compound & symmetry & case & method & remark & result \\
\hline
CH3N(CH3)CH2CHN(CH3)CH3_ad → CH3N(CH3)CHCHN(CH3)CH3_ad + H_ad on δ-Ni2Si (100) (Ni-terminated, axes b < a < c) & - & - & r²SCAN+rVV10//rev-vdW-DF2 & not checked against measurements & ΔE of reaction with adsorbates at infinite separation 0.25 eV \\
[Zn(H2O)6]²⁺ + H2PO2⁻ = [Zn(H2PO2)(H2O)5]⁺ + H2O (aqueous) & - & ligand, in any protonation state: hypophosphite & r²SCAN-D4/SMD//B3LYP-D4 with no outer waters & the same calculation in ωB97M-V/SMD missed its lab check; the method's mean absolute error on like measurements is 8.8 log units & log10 of the stability constant at 25 °C 6.6 \\
reduced-density amorphous InGaZnO4 (ρ = 5.24 g cm⁻³) & - & H atom (of a hydroxyl; nearest O at 0.992 and 1.68 Å; its O has Ga at 1.85 Å (which has 4 O), In at 2.18 Å (5 O)) at interstitial H (charge -1; as a hydroxyl; nearest metals Ga at 2.5 Å, In at 2.6 Å, Zn at 2.8 Å, In at 3.0 Å and In at 3.1 Å) & HSE06 on r²SCAN geometries & such values missed their lab check, which had only other elements; a learned potential made the glass; metals trap two of the electrons, and in HSE06 such forms are almost never as stable as charge +1 & ²H C_Q 0.211 MHz; EFG tensor asymmetry 0.10 \\
an O vacancy near the interface of amorphous SiO2 on amorphous InGaZnO4 (model 2) & - & 4.4 Å into the amorphous SiO2 from interface 2, at a site bonded to 2 Si & r²SCAN & one site in one model; the same calculation in HSE06 missed its lab check & effective Hubbard correlation energy U of the defect at charge +1 -1.96 eV \\
hydrogenated amorphous silicon carbide (SiC:H) with 42% H (modelled as Si40C44H60) & - & one CO2 molecule, at one cell's bottleneck, centred 1.73 Å from the nearest atom of the undisturbed glass, closest contact O to H 2.02 Å & PBE0-D3(BJ) on r²SCAN+rVV10 geometries & not checked against measurements; the glass is a bond-switching model; for the intact gas, which may also react with the glass & gas permeation barrier, taken as the maximum insertion energy along the easiest path through the glass with respect to the free gas 1.04 eV; diffusion energy barrier ΔE_diff (top of the easiest pathway through the glass, with the lowest-energy site as zero) 1.22 eV \\
amorphous Si4O5N2 & - & one H2O molecule, at one cell's bottleneck, in a ring of 6 Si, 1 N and 5 O atoms, centred 1.91 Å from the nearest atom of the undisturbed glass, closest contact H to O 1.88 Å & transition-state theory on r²SCAN+rVV10 & not checked against measurements; a learned potential made the glass; for the intact gas, which may also react with the glass; uncertain by an order of magnitude or more; a real film may be far more permeable & log_10 of the 200 °C dilute-gas permeability through that cell, expressed in mol s⁻¹ m⁻¹ Pa⁻¹ -23.5; log_10 of the 400 °C dilute-gas permeability through that cell, expressed in mol s⁻¹ m⁻¹ Pa⁻¹ -21.1; log_10 of the 900 °C dilute-gas permeability through that cell, expressed in mol s⁻¹ m⁻¹ Pa⁻¹ -18.4 \\
vacancy-compensated Be-doped Pca2₁ Hf0.5Zr0.5O2, Be on 3.12% of cation sites and vacancies on 1.56% of O sites & - & stress-free, one SQS (Zr16Hf15BeO63), homogeneous switching, polar layers become spacers and spacers become polar & r²SCAN+rVV10 & not checked against measurements; another path to the same state is lower & activation barrier for ferroelectric switching 108.1 meV per formula unit \\
interstitial O2 in amorphous InGaZnO_x (In:Ga:Zn = 10:1:1) & - & - & DD-PBE0 & a learned potential made the glass; not checked against measurements, and a related check on crystals missed & (0/-2) transition level SD over void-adjacent sites 0.18 eV; (0/-1) transition level SD over void-adjacent sites 0.18 eV; (-1/-2) transition level SD over void-adjacent sites 0.33 eV \\
reaction Sc(CH3CH(CH2)CH3)Cp2* → Sc(CH3C(CH2)CH3)Cp2* + H* on Al/Sc-terminated Al3Sc(111) & - & - & optB88-vdW//rev-vdW-DF2 & this method puts whole depositions too far uphill; a pose with a barely broken bond is lower & ΔE of reaction with adsorbates at infinite separation 0.12 eV \\
RuH3⁻ + H dissociation channel of electron attachment to an isolated RuH4 molecule & - & - & PBE0-D3(BJ)//ωB97X-D3(BJ) & not checked against measurements; a ground state's spin is unsure & thermochemical onset at 0 K 1.85 eV \\
vacancy-compensated Sr-doped Pca2₁ ZrO2, Sr on 3.12% of cation sites and vacancies on 1.56% of O sites & - & (001) film, -2% biaxial strain, Zr31SrO63 SQS cell, homogeneous polarization switching with polar and spacer layers interchanged & DFT-LDA & the same calculation in r2SCAN+rVV10 missed its lab check; real films switch at far lower fields & ideal coercive field from the steepest point of the switching energy profile, forward 10.2 MV/cm; intrinsic coercive field from max. dE/dP along the path, backward switching 7.1 MV/cm \\
Y_Se in free-standing monolayer 2H-MoSe2 & - & - & rev-vdW-DF2 & - & stable charge state at midgap Fermi level 0.00 e \\
SiO2/4H-SiC (polar faces, model 4) & - & Si atom (bonded to 4 C at 1.83 to 1.90 Å; 1.8 Å from the defect's centre; 1.4 Å into the 4H-SiC from the interface at the C face (000-1) of 4H-SiC) at a C dangling bond (backed by three Si) (charge 0; spin moment 1 μB; 1.0 Å into the 4H-SiC from the interface at the C face (000-1) of 4H-SiC) in a stack & HSE & one small model of the interface & IAO partial charge on Si in the ground state 1.06 e \\
low-density amorphous form of SiO2 & - & one Cl2 molecule & transition-state theory on rev-vdW-DF2 on r²SCAN+rVV10 geometries & not checked against measurements; the glass is a bond-switching model; uncertain by an order of magnitude or more; a real film may be far more permeable & log10 permeability in mol/(m s Pa) at 200 °C (dilute-gas limit, median of 5 cells) -15.5; log10 permeability in mol/(m s Pa) at 400 °C (dilute-gas limit, median of 5 cells) -15.3; log10 permeability in mol/(m s Pa) at 900 °C (dilute-gas limit, median of 5 cells) -15.0 \\
Cl-transfer step from adsorbed AlHCl to the W(110) surface, AlHCl* → AlH* + Cl* & - & - & rev-vdW-DF2 & this method missed its lab check & activation energy (E_a) relative to the adsorbed reactant state 0.46 eV \\
K–Rh pair (neutral atoms, isolated) & - & lowest-energy electronic solution found, head-on encounter, energy as E_CM & scalar-relativistic Hartree-Fock & not checked against measurements & r_min(E = 3000 eV) 0.3932 Å \\
H-transfer step from adsorbed C2H4 to the Pt(111) surface, C2H4* → CH2CH* + H* & - & - & r²SCAN+rVV10//rev-vdW-DF2 & not checked against measurements & ΔE of reaction with adsorbates at infinite separation -0.07 eV \\
Si(100)-(2×1), with one H on each dimer atom, then modified (H replaced by F: 3.4 per nm²) & - & recoil ejection of SiF from the surface, kick along the outward normal to the group SiF as a whole, which has 3 Si-Si bonds to the surface and whose Si lies 1.51 Å below the highest atom, 1.18 nm² cell at 0 K & PBEsol on r²SCAN geometries & the same calculation in r2SCAN missed its lab check on differences between elements' cohesive energies & rigid separation energy of neutral SiF from the surface (no atoms relaxed) 6.39 eV \\
NiHg4 & Im-3m, cubic & at the r2SCAN equilibrium geometry & HSE06 + Boltzmann transport with a constant relaxation time & the same calculation in r2SCAN missed its lab check on Hall coefficients for a constant mean free path & ordinary Hall coefficient for ω_cτ ≪ 1 at 295 K (R_H < 0 for electrons) -0.032 ×10⁻¹⁰ m³/C \\
gaseous Ir(CO)⁻ & - & singlet, anion of: carbonyliridium & ωB97X-D3(BJ) & - & harmonic normal-mode frequency no. 1 of 4 counted from the lowest 465 cm⁻¹; harmonic normal-mode frequency no. 2 of 4 counted from the lowest 466 cm⁻¹; harmonic normal-mode frequency no. 3 of 4 counted from the lowest 677 cm⁻¹; harmonic normal-mode frequency no. 4 of 4 counted from the lowest 1914 cm⁻¹ \\
c-In2O3 & - & substitutional scandium on the indium site (Sc_In), 1×10²⁰ cm⁻³ of neutral defects at In(C2) sites, BTE-RTA at 300 K & PBEsol (partly with r²SCAN force constants) + T-matrix and Boltzmann transport & the same calculation in r2SCAN missed its lab check & cut-off frequency below which phonon modes account for 50% of the lattice heat conduction 1.5 THz; mean free path below which phonons carry 50% of the heat 120 nm \\
amorphous gallium zinc oxide with an atomic Ga:Zn ratio of 2:1 & - & O atom (bonded to 2 Ga and 1 Zn; 2.70 Å from the defect) at an O vacancy holding one H (charge -1; as H on metal; the missing O was bonded to 2 Ga and 1 Zn; nearest metals Ga at 1.3 Å, Ga at 2.0 Å, Zn at 2.1 Å, Ga at 3.1 Å and Ga at 3.3 Å) & r²SCAN & such values missed their lab check; a learned potential made the glass; metals trap two of the electrons, and in HSE06 such forms are almost never as stable as charge +1 & C_Q(¹⁷O) 4.95 MHz; EFG tensor asymmetry 0.44 \\
O2CH⁻ formation via the gas-phase ion-pair process Ir(O2CH) + e → O2CH⁻ + Ir⁺ + e & - & - & CCSD(T)//ωB97X-D3(BJ) & not checked against measurements; a ground state's spin is unsure & thermochemical onset at 0 K 8.39 eV \\
gas-phase dissociative electron attachment e⁻ + GaMeI2 → GaMeI⁻ + I & - & - & ωB97M-V//ωB97X-D3(BJ) & not checked against measurements & thermochemical onset at 0 K 0.86 eV \\